Simulation summary

Sr₂SiS₄ [P2₁] was studied in r²SCAN+rVV10, where its binding energy of the indirect exciton with the ions' screening equals 0.2313 eV, its binding energy of the lowest exciton with the ions' screening equals 0.2313 eV, its radius of the lowest exciton with the ions' screening equals 4.0 Å, its phonon energy under which nine tenths of the ions' screening lies equals 70 meV and its share by which the ions weaken the binding of the lowest exciton, be it direct or indirect equals 43 %.